First-principles data

- a-SiO2 surface at a coverage of 4.1 OH/nm², loss peak (mostly the symmetric C-H stretch of CH3 bonded to O) in the infrared difference spectrum (after less before, reacting groups only, field normal to the surface, 20 cm-1 line width) of the step O-H* + O-Hf(OMe)3* → (O)2Hf(OMe)2* + MeOH (earlier: Hf(OMe)4 monomer binds at O-H and loses OMe as MeOH), 1.5 nm² cell: r2SCAN+rVV10 (remark: not checked against measurements; one small patch, and a learned potential made the glass; the product may have lower forms) loss of infrared intensity per cell, expressed as that of a single line of equal height 94 km/mol